First-principles data

Compound & Space group & System & Method & 50% thermal conductivity accumulation frequency at 100 nm grain size [cm^-1] & 90% thermal conductivity accumulation frequency at 100 nm grain size [cm^-1] \\
\hline
CaLaBiFeO$_{6}$ & Pc, No. 7 & 300 K & r²SCAN+U & 52 & 312 \\